Calculated properties

RPBE//rev-vdW-DF2 run on AlHF2 on the (110) surface of molybdenum (remark: the same calculation in rev-vdW-DF2 missed its lab check; a bond is so stretched that an adsorbate may be little more than its pieces) finished: adsorption energy, with more negative values meaning stronger binding = -1.88 eV, formation energy, ΔE_form, using solid Al, HF gas and H2 gas as references = -3.96 eV
r2SCAN+rVV10 run on bare Ru(0001) surface, H2 adsorbed on a full inhibitor layer of (dimethylamino)trimethylsilane (bound by SiMe3(NMe2) → SiC5H14N* + ½ H2; 1.9 per nm²), surface cell area 1.57 nm² (remark: includes a rearrangement of the surface; the adsorbed molecule has a nearly broken bond) finished: supercell dipole moment change due to adsorption, positive when the positive end points to the vacuum = -0.06 e Å, work function change ΔΦ on adsorption = 0.05 eV, ZPVE contribution to the adsorption energy = 0.11 eV, molar entropy of adsorption (harmonic) at 250 °C and 1 bar = -114 J/(mol K)
PBEsol ΔSCF on r2SCAN+rVV10 geometries run on p(2×2) asymmetric-dimer reconstruction of clean Si(100), N atom (in C9H24HfN3; bonded to 2 C and Hf, and to Si of the surface) of the adsorbed product of the step Hf(NEtMe)4 → Hf(NEtMe)3* + NEtMe*, surface concentration Γ = 0.85 nm⁻² (remark: not checked against measurements; the product may have lower forms) finished: N 1s core-level shift relative to N bonded to 2 C and one Hf in gas-phase Hf(NEtMe)4 = 1.50 eV
rev-vdW-DF2 run on OH-terminated α-cristobalite SiO2(101) with 4.9 single Si-OH groups per nm², band of the O-C stretch of CH3 bonded to O (mixed with the skeletal bend at Si bonded to C and three O; 2 modes per cell) at the reacting site after the step O-H* + SiPh(OMe)3 → O-SiPh(OMe)2* + MeOH, 1.6 nm² surface cell (remark: the product may have lower forms) finished: mean bond length ⟨r⟩ of the stretching bonds = 1.442 angstrom
optB86b-vdW on r2SCAN geometries run on Ti (titanium) [P63/mmc], Co interstitial (Co(i)) (remark: not checked against measurements) finished: E_sol(Co) vs. bulk Co = 0.97 eV
r²SCAN run on non-crystalline In–Ga–Zn oxide with [In]:[Ga]:[Zn] = 3:1:1, In atom (bonded to 6 O; 3.75 Å from the defect) at an O vacancy holding one H (charge -1; as H on metal; the missing O was bonded to 2 In and 2 Zn; nearest metals Zn at 2.0 Å, In at 2.3 Å, In at 2.4 Å, Ga at 2.5 Å and Zn at 2.6 Å) (remark: not checked against measurements; a learned potential made the glass; it may ionize in a larger cell; metals trap two of the electrons, and in HSE06 such forms are almost never as stable as charge +1; without the cell's charged background, about 0.2 eV higher per unit of positive charge; with the core hole its sign may differ) finished: In 1s BE shift (initial state only) vs. mean In BE of the defect-free film = -0.39 eV, initial-state contribution to the In 1s binding energy shift, referenced to the same atom with no defect present = -0.02 eV
PBE0-D3(BJ)//ωB97X-D3(BJ) run on gas-phase dissociative ionization e⁻ + IrMe(CO) → Ir(CO)⁺ + CH3 + 2 e⁻ (remark: not checked against measurements; includes a large, rough spin-orbit shift) finished: thermochemical reaction threshold ΔE(0 K) = 10.95 eV
r2SCAN+rVV10 run on Sc-doped layered hexagonal AlN (8.33% of cation sites, layers held flat), epitaxially strained to the (0001) plane of the wurtzite phase at -2% biaxial strain, single Al44Sc4N48 SQS finished: ECN(Al) = 3.2, average bond length lav of Al = 1.777 angstrom, ECN(Sc) = 4.0, average bond length lav of Sc = 1.978 angstrom, ECN(N) = 3.2, average bond length lav of N = 1.786 angstrom
transition-state theory on ωB97M-V//PBE0-D3(BJ) run on gas-phase reaction Zn(iPr)Cl → ZnHCl + propene (remark: not checked against measurements) finished: log10 of the high-pressure-limit rate constant in s⁻¹ at 200 °C = -10.8, log10 of the high-pressure-limit rate constant in s⁻¹ at 300 °C = -6.5, log10 of the high-pressure-limit rate constant in s⁻¹ at 400 °C = -3.5
HSE06 run on InGaZnO4 (IGZO) [P2/m], O-site vacancy paired with a Sn-for-Ga substitution (V(O)–Sn(Ga)), ordered-cation model, ground-state structure for each q (remark: not checked against measurements) finished: trace of the relaxation volume tensor for q = +1, EF at the VBM = 4.7 Å^3, ΔV_rel (q = +1, EF = EC) = 8.4 Å^3, sensitivity of the defect formation energy to biaxial tensile strain in the (001) plane, charge state +1, electron chemical potential at the VBM = 115 meV/%, strain coefficient of the formation energy for uniaxial stress along [100], tension positive, charge state q = +1, EF = VBM = 34 meV/%
r²SCAN run on CsCl-type RuSi(110) with one N adatom per surface cell, cell cross-section parallel to the surface: 96 Å² finished: avg. Ru-N bond length, deposit–substrate = 1.99 angstrom, avg. Si-N bond length, deposit–substrate = 1.71 angstrom
HISS run on hexagonal La2O3 [P-3m1], Zr on La's site, net spin 1 μB at charge 0 and 0 μB at charge -1 (remark: such barriers missed their lab check, and real ones can be far lower) finished: classical activation energy for electron capture at charge 0, from the CC diagram = 0.04 eV, activation barrier for capture of an electron at charge 0, Marcus model = 0.05 eV